{"formula": "Be7Se2Br10", "sg": "P1", "xc": "DFT (PBE)", "net magnetization [μB/atom]": 0.0}
{"formula": "LiTiCl3", "sg": "C222", "xc": "r2SCAN+U+rVV10", "net magnetization [μB/atom]": 0.0}